With DFT (LDA), we obtain for a (0001)-oriented surface of Mn3Sn in P63/mmc (6.4 Å slab) a computed band gap Eg of 0.00 eV.

Calculations on the (10-10) surface of In3Ga4Ge2 in P-62m (18.8 Å film) with optB88-vdW (remark: doubtful: it includes the strain energy of another functional's geometry) yield a surface energy per unit area of 0.49 J m⁻².

With WC, we obtain for a neutral lithium-on-cadmium antisite (Li_Cd) in Li4CdP2 in R-3m (28-atom cell, μi = μi(pure element)) (remark: doubtful: it includes the strain energy of another functional's geometry) an energy of formation of 0.23 eV.

Calculations on a (110)-oriented film of PdAuIn2 (with a thickness of about 12 Å) with DFT-HSE06 yield a work function φ of 4.45 eV.

Calculations on LaAg3Sb2 in P-3m1 with DFT-HSE06 (remark: doubtful: it includes the strain energy of another functional's geometry) yield a formation enthalpy of -0.54 eV/atom.

With MACE-MPA-0 (machine-learned potential), we obtain for LaPrLi2In10 in I4/mmm a transverse acoustic velocity vT in polycrystalline form of 1.874 km s⁻¹ and a Debye temperature from elastic constants of 210.4 K.

With DFT-HSE06, we obtain for RuPt3 in P4/mmm (remark: doubtful) a N(E) within ~0.2 eV of EF of 0.851 states/eV per atom.

Calculations on CaBe2N2 in I4/mcm with r2SCAN+D4 yield a computed band gap Eg of 2.94 eV.

With rMS-RPBEl, we obtain for a neutral Ga vacancy (site 1 of 5) in Ga5AlN6 in Pm (24-atom cell, from the pure elements) (remark: doubtful: it includes the strain energy of another functional's geometry) an energy of formation of 6.38 eV.

Calculations on Mg7In in P-6m2 with DFT-r2SCAN yield a cell length a of 6.390 Å and a c-axis lattice parameter of 5.084 Å.

With DFT-HSE06, we obtain for a neutral vacant phosphorus site (Va_P) (site 2 of 2) in Rb2P3 in Fmmm (calculated in a cell of 30 atoms) (remark: doubtful) a computed largest gap near EF of 0.645 eV.

With optPBE-vdW, we obtain for gallium replacing germanium (Ga_Ge) (site 2 of 5) in Sn6Ge5Si in P3m1 (1/15 substitution) a N(E) within ~0.4 eV of EF of 0.134 states/eV per atom.

With DFT-r2SCAN, we obtain for nitrogen replacing oxygen (N_O) (4-fold site) in La2ScPdO6 in C2/m (1/18 substitution) a N(E) within ~0.4 eV of EF of 0.251 states/eV per atom.

With HSE06+BSE, we obtain for orthorhombic perovskite MgTiO3 in Pnma a refractive index at 589 nm including excitonic effects of 2.459. As measured, MgTiO3 (geikielite (hexagonal), R-3) has a refractive index of 2.19 (mean index).

With DFT-r2SCAN, we obtain for a neutral vacant niobium site (Va_Nb) (site 3 of 3) in Nb5WC2N4 in Imm2 (calculated in a cell of 24 atoms) a N(E) within ~0.4 eV of EF of 0.351 states/eV per atom.

With DFT-r2SCAN, we obtain for SrMg5Sn2O in Cm a cell volume per atom of 21.6 Å³/atom.